When ordered MgS0.6Te0.4 in I-4m2 is calculated with PET-OMat-S (machine-learned potential), the volume per atom is 27 Å³/atom. When AsIn4N3 in P-43m is calculated with DFT-PBE, the volume per atom is 19 Å³/atom. We ran r2SCAN+D3(BJ) on ordered Ga0.4Al0.6As in R3m and found that its volume per atom is 23 Å³/atom. We ran PBE+U on marinite FeLi2O8S2 and found that its volume per atom is 12 Å³/atom. When ordered Ge0.25Si0.75 in Cmcm (+3% uniaxial strain along [001]) is calculated with Tersoff (force field), the volume per atom is 21 Å³/atom. When Cd3S4Se3Zn4 in R3m is calculated with DFT-PBEsol, the volume per atom is 23 Å³/atom. We ran DFT-PBEsol on CInMn3 in Pm-3m and found that its volume per atom is 12 Å³/atom. We ran DFT-PBE on AlB4Sb5 in R3m and found that its volume per atom is 20 Å³/atom.